Calculated properties

| formula | system | method | remark | result |
|---|---|---|---|---|
| Al/Cu-terminated θ-CuAl2(101) slab with adsorbed NO | cell cross-section 1.41 nm^2 | rev-vdW-DF2 | not checked against measurements; the surface itself rearranges; at best metastable in rev-vdW-DF2 | mean adsorption energy per adsorbate (negative if bound) (2.8 per nm²) -3.07 eV; mean adsorption energy per adsorbate (negative if bound) (7.1 per nm²) -2.70 eV; mean adsorption energy per adsorbate (negative if bound) (8.5 per nm²) -2.33 eV |
| CH3 adsorbed on the η2-phase CuAl (001) surface, Al/Cu-terminated, in the b < c < a cell setting | cell cross-section 1.23 nm^2 | RPBE//rev-vdW-DF2 | not checked against measurements; the surface itself rearranges | mean adsorption energy per adsorbate (negative if bound) (9.7 per nm²) -1.28 eV |